DFT results

compound	space group	case	functional	result
Hf-Pt compound HfPt₄	I4/m	in the unit cell of VPt₄	LAK	D(E) averaged from about 0.2 eV below to about 0.2 eV above EF 0.829 states/eV per atom
ordered Mg₀.₅Hg₀.₅S	R3m	-	r²SCAN+rVV10	directionally averaged hole effective mass (harmonic mean) 0.348 m_0